Calculations on a C atom (in C8H12HfNO2; bonded to 3 H and N; one of 2 alike) of the adsorbed product of the step O-Hf(C5H5)(NMe2)2* + HCOOH → O-Hf(C5H5)(NMe2)(O2CH)* + HNMe2 (earlier: HfCp(NMe2)3 binds at O-H and loses NMe2 as HNMe2) on α-cristobalite SiO$_{2}$(101) surface with 4.9 single silanol groups per nm² (coverage 0.61 per nm²) with r2SCAN on r2SCAN+rVV10 geometries (remark: the product may have lower forms) yield an initial-state Bader charge of C (no core hole) of 0.39 e, a Bader atomic charge q(C) in the core-hole final state, hole charge counted of -0.72 e, a Bader electron gain ΔN of the adsorbate in response to core ionization (overestimates the transferred charge) of 0.07 and a difference between the highest and lowest initial-state C 1s shifts of like atoms of 0.07 eV.
With r2SCAN on r2SCAN+rVV10 geometries, we obtain for a C atom (in C7H9; bonded to H and 2 C, and to Ru of the surface; C-C 1.46 Å, C-surface Ru 2.15 Å) of the adsorbed product of the step Ru(EtCp)2 → Ru(EtCp)* + EtCp* on Ru(0001)-(2×2) with 0.25 ML of O in hcp sites (coverage 0.99 per nm²) (remark: the product may have lower forms) an initial-state Bader charge of C (no core hole) of -0.09 e, a Bader atomic charge q(C) in the core-hole final state, hole charge counted of -1.15 e and a Bader electron gain ΔN of the adsorbate in response to core ionization (overestimates the transferred charge) of 0.90.